{"compound": "monoclinic HfSnS2Te2", "space_group": "No. 10", "system": "two-dimensional crystal, 1L", "method": "r2SCAN+D3(BJ)", "formation enthalpy [eV/atom]": -0.72}
{"compound": "Pb6SnSe4Te3", "space_group": "Cm", "system": "neutral Te vacancy (site 3 of 3), 42-atom cell, from the pure elements", "method": "DFT-LDA", "remark": "doubtful: it includes the strain energy of another functional's geometry", "defect formation enthalpy ΔHf [eV]": 2.26}
{"compound": "hexagonal Ag6SnSb (silver tin antimonide)", "space_group": "No. 187", "method": "PBEsol+D3", "N(E) within ~0.4 eV of EF [states/eV per atom]": 0.287}
{"compound": "tetragonal Mg-Au-In compound Mg7Au2In", "space_group": "No. 139", "system": "neutral antisite magnesium on the gold sublattice (Mg_Au), 50-atom host supercell, chemical potentials taken from the elemental phases", "method": "GGA-PBEsol", "defect formation enthalpy ΔHf [eV]": 2.36}
{"compound": "orthorhombic P2S3", "space_group": "No. 31", "method": "HSE12s", "calculated band-gap energy [eV]": 3.34}
{"compound": "tetragonal Fe-Co-Pd compound Fe4Co3Pd", "space_group": "No. 139", "system": "(100)-oriented surface, 3.8 Å thin film", "method": "PBEsol+SOC", "vacuum work function [eV]": 4.70}
{"compound": "monoclinic Be2Zn2TeSe3", "space_group": "No. 6", "method": "PET-MAD-S 1.6+D3(BJ) (machine-learned potential)", "formation enthalpy [eV/atom]": -0.75}
{"compound": "Fe-Pt compound Fe3Pt2", "system": "(001) surface slab, film thickness ~9 Å, {100}-oriented with respect to the parent cubic axes", "method": "DFT-LDA", "N(E) within ~0.2 eV of EF [states/eV per atom]": 0.998, "spin polarization around the Fermi energy [%]": -60.69, "max. atomic spin moment ms [μB]": 2.965}
{"compound": "orthorhombic B2Al3N5", "space_group": "No. 44", "method": "PET-OMat-S (machine-learned potential)", "mean atomic volume [Å3/atom]": 8.7}
{"compound": "InAlO3 (indium aluminum oxide)", "system": "(100) surface slab, thickness ≈ 10 Å, indices referred to the ordered cell", "method": "DFT-LDA", "electron affinity [eV]": 5.41}
{"compound": "In2AlSb3", "space_group": "Cmc21", "method": "HSE", "calculated band-gap energy [eV]": 0.00}
{"compound": "tetragonal Sr-Mg-Y compound SrMg4Y3", "space_group": "No. 123", "system": "cadmium dopant on a magnesium site (Cd_Mg), sublattice concentration 1/16", "method": "GGA-PBEsol", "N(E) within ~0.4 eV of EF [states/eV per atom]": 1.005}
{"compound": "Cu2CdSnS3Se", "space_group": "Cm", "system": "neutral Sn-on-S antisite (site 1 of 2), 32-atom cell, from the pure elements", "method": "HSE", "remark": "doubtful: it includes the strain energy of another functional's geometry", "defect formation enthalpy ΔHf [eV]": 3.00}
{"compound": "trigonal TlCoBiCl6 (thallium cobalt bismuth chloride)", "space_group": "No. 149", "method": "GGA-PBEsol", "lowest optical-branch frequency at the BZ center (negative for an imaginary mode) [cm⁻¹]": 20.83}
{"compound": "rhombohedral Co3Ga3Ge (cobalt gallium germanide)", "space_group": "No. 166", "system": "neutral antisite cobalt on the germanium sublattice (Co_Ge), 28-atom host supercell, chemical potentials taken from the elemental phases", "method": "r2SCAN+rVV10", "defect formation enthalpy ΔHf [eV]": 0.13}
{"compound": "Cu2HgSnTe4", "space_group": "I-42m", "system": "V substituting for Sn, 1 in 4", "method": "r²SCAN", "substitution energy [eV]": -0.02}
{"compound": "β-InSe", "observed": "InSe (phase not stated): electron mass 0.143 m_e", "method": "r2SCAN+D3(BJ)", "effective mass of electrons [m₀]": 0.12}
{"compound": "monoclinic IrP2 (iridium phosphide)", "space_group": "No. 14", "method": "r²SCAN", "mean atomic volume [Å3/atom]": 15.3}
{"compound": "AsTe2", "system": "(0001) surface slab, film thickness ~11 Å", "method": "r2SCAN-L", "vacuum work function [eV]": 5.21}
{"compound": "C15 NbCr2", "space_group": "No. 227", "system": "bismuth dopant on a chromium site (Bi_Cr), sublattice concentration 1/16", "method": "HSE", "substitution energy [eV]": 0.33}
{"compound": "NbW2Mo3", "space_group": "Cmmm", "method": "PBEsol+DMFT", "highest long-lived on-site d-electron moment in the paramagnetic (PM) phase [μB]": 0.034, "highest instantaneous on-site magnetic moment of the d electrons [μB]": 1.744}
{"compound": "tetragonal CaRhCoP2 (calcium rhodium cobalt phosphide)", "space_group": "No. 119", "method": "GGA-PBEsol", "lowest optical-branch frequency at the BZ center (negative for an imaginary mode) [cm⁻¹]": 139.1}
{"compound": "Mg6AlO8", "space_group": "Fm-3m", "system": "neutral O vacancy (5-fold site), 60-atom cell, from the pure elements", "method": "MS-B86bl", "remark": "doubtful: it includes the strain energy of another functional's geometry", "defect formation enthalpy ΔHf [eV]": 0.16}
{"compound": "monoclinic HfWS4 (hafnium tungsten sulfide)", "space_group": "No. 4", "method": "GGA-PBEsol", "shortest nearest-neighbor distance [Å]": 2.394}
{"compound": "tetragonal ScCoFeGe2 (scandium cobalt iron germanide)", "space_group": "No. 119", "system": "(100)-oriented surface, 3.9 Å thin film", "method": "HSE", "remark": "doubtful: it includes the strain energy of another functional's geometry", "surface formation energy [J m⁻²]": 0.91}
{"compound": "tetragonal Nb2S (niobium sulfide)", "space_group": "No. 129", "system": "(100)-oriented surface, 6.7 Å thin film", "method": "r²SCAN", "vacuum work function [eV]": 4.10}
{"compound": "TaAsO5", "space_group": "P4/n", "method": "r2SCAN+D3(BJ)", "effective mass of electrons [m₀]": 0.67}
{"compound": "monoclinic ScNb2O6 (scandium niobium oxide)", "space_group": "No. 14", "system": "(010)-oriented surface, 4.8 Å thin film", "method": "GGA-PBEsol", "N(E) within ~0.2 eV of EF [states/eV per atom]": 0.397}
{"compound": "monoclinic PbSnSSe", "space_group": "No. 8", "system": "(010)-oriented surface, 8.5 Å thin film", "method": "HSE", "ionization potential [eV]": 5.51}
{"compound": "rhombohedral W-Cr compound W7Cr6", "space_group": "No. 166", "system": "(10-11)-oriented surface, 8.2 Å thin film", "method": "GGA-PBEsol", "vacuum work function [eV]": 4.56}
{"compound": "PbSn3Te4", "space_group": "Cmmm", "system": "neutral Te-on-Sn antisite (site 1 of 2), 32-atom cell, from the pure elements", "method": "MACE-MPA-0 (machine-learned potential)", "remark": "doubtful", "defect formation enthalpy ΔHf [eV]": 1.23}
{"compound": "Hg4ZnSe2Te3", "space_group": "R3m", "system": "(11-20) surface, 8.9 Å film", "method": "DFT-LDA", "remark": "doubtful: it includes the strain energy of another functional's geometry", "surface formation energy [J m⁻²]": 0.21}